Calculated properties

r2SCAN+rVV10 run on PH₃ on TiN(111) covered by a full layer of F at the positions the next N atoms would take, molecular adsorbate, areal density 1.08 nm⁻² (remark: an idealized termination) finished: Bader charge on the adsorbate (net, positive for electron loss) = 0.02 e, work function change upon adsorption = -0.10 eV
rev-vdW-DF2 run on atomic H coadsorbed with acetylacetonate on Ir(211) (acac preadsorbed at 1.6 per nm²), 1.82 nm² cell, acac: acetylacetonate (remark: the layer has a lower arrangement that the search missed; the search may have missed a lower arrangement of the layer) finished: Bader charge on the adsorbate (net) = -0.17 e, adsorption-induced work function change = 0.01 eV, maximum harmonic vibrational wavenumber of the adsorbate = 1388 cm⁻¹
rev-vdW-DF2 run on adsorbed MoBr₂ on the Mo–Si-terminated t-MoSi₂(110) surface (t = tetragonal) finished: Bader charge on the adsorbate (net) = -0.64 e, work function shift on adsorption at 1 adsorbate per 1.25 nm² = 0.18 eV, maximum harmonic vibrational wavenumber of the adsorbate = 258 cm⁻¹
r2SCAN+rVV10 run on clean In₀.₅Ga₀.₅As(110) with adsorbed SiF₄, molecular adsorbate, areal density 0.69 nm⁻² (remark: the alloy is an ordered stand-in) finished: Bader charge on the adsorbate (net, positive for electron loss) = -0.07 e, VL shift upon adsorption = -0.06 eV
rev-vdW-DF2 run on SiHI₂_ad on the Si-terminated (112) facet of tetragonal WSi₂ in the presence of 14.5 preadsorbed silicon atoms per nm², lateral cell area: 1.24 nm² (remark: an adsorbed state may be short-lived; the search may have missed a lower arrangement of the layer) finished: Bader charge on the adsorbate (net) = -0.19 e, adsorption-induced work function change = 0.10 eV, maximum harmonic vibrational wavenumber of the adsorbate = 2129 cm⁻¹
r2SCAN+rVV10 run on pyridine adsorbed on GaN(10-10), with one NH2 on each top Ga and one H on each top N, coverage 1.01 per nm², intact finished: Bader charge on the adsorbate (net, positive for electron loss) = 0.00 e, VL shift upon adsorption = -0.20 eV
rev-vdW-DF2 run on Rh(CH₃C(O)CHC(CH₂)O)(C₂H₄)₂ adsorbed on the Rh(100) surface (remark: some starts fell apart, so it may be short-lived) finished: Bader charge on the adsorbate (net) = -0.56 e, work function shift on adsorption at 1 adsorbate per 1.82 nm² = -0.72 eV, maximum harmonic vibrational wavenumber of the adsorbate = 3112 cm⁻¹
rev-vdW-DF2 run on [CH3][N]1[Si]2[N]([CH3])[C]12[CH3] adsorbed on Ni/Si-terminated NiSi(010) (axes b < a < c) finished: Bader charge on the adsorbate (net) = 0.44 e, work function shift on adsorption at 1 adsorbate per 1.16 nm² = -1.70 eV, maximum harmonic vibrational wavenumber of the adsorbate = 3050 cm⁻¹
r2SCAN+rVV10 run on Si2Cl6 adsorbed on a free monolayer of WSe2, coverage 0.66 per nm², intact finished: Bader charge on the adsorbate (net, positive for electron loss) = -0.02 e, VL shift upon adsorption = -0.06 eV
rev-vdW-DF2 run on Ti(CH3)2Cp adsorbed on Si/Ti-terminated Ti5Si3(0001) (remark: the program warned about an electronic state) finished: Bader charge on the adsorbate (net) = -0.97 e, work function shift on adsorption at 1 adsorbate per 1.44 nm² = -0.60 eV, maximum harmonic vibrational wavenumber of the adsorbate = 3104 cm⁻¹
r2SCAN+rVV10 run on WF6 adsorbed on α-cristobalite SiO2(101) with 4.9 Cl per nm², coverage 0.61 per nm², intact finished: Bader charge on the adsorbate (net, positive for electron loss) = -0.03 e, VL shift upon adsorption = 0.00 eV
rev-vdW-DF2 run on CCCHCC_ad on the CoAl(110) facet terminated by both Al and Co and already bearing O adatoms at an areal density of 4.4 nm⁻², lateral cell area: 0.91 nm² (remark: the layer rearranges into a lower form than its reference) finished: Bader charge on the adsorbate (net) = -1.93 e, adsorption-induced work function change = -0.24 eV, maximum harmonic vibrational wavenumber of the adsorbate = 3043 cm⁻¹